Computed values

Compound, Space group, Functional, Remark, Highest Γ-point phonon frequency [1/cm]
Hf3TiNi6, "Amm2, no. 38", PET-OMat-S (machine-learned potential), without LO-TO splitting, 239
Sc5Sb4S, "I4/mmm, no. 139", PET-OMat-S (machine-learned potential), without LO-TO splitting, 299
Ti4AuTl3, "P4/mmm, no. 123", PBEsol, without LO-TO splitting, 223
LuClAt2, "R3m, no. 160", PET-MAD-S 1.6+D3(BJ) (machine-learned potential), without LO-TO splitting, 272